{"compound": "Ni₃Al intermetallic", "space_group": "Pm3̄m", "system": "randomly distributed Al_Ni substitutional defects, 2.9 per 100 lattice sites, or 4% of the Ni sites, begun with parallel moments", "method": "PBEsol", "typical distance from Al to the nearest Al [Å]": 3.25, "typical distance from Al to the nearest Ni [Å]": 2.45, "typical distance from Ni to the nearest Ni [Å]": 2.46}
{"compound": "Ru₄₈Al₁₂O₄₀ (amorphous)", "system": "melt-quenched", "method": "PBEsol", "remark": "its elements have begun to separate, so it may depend on the cell's size; a learned potential made the glass", "typical distance from Al to the nearest Al [Å]": 2.82, "typical distance from Al to the nearest O [Å]": 1.77, "typical distance from Al to the nearest Ru [Å]": 3.17, "typical distance from O to the nearest O [Å]": 2.54, "typical distance from O to the nearest Ru [Å]": 2.01, "typical distance from Ru to the nearest Ru [Å]": 2.49}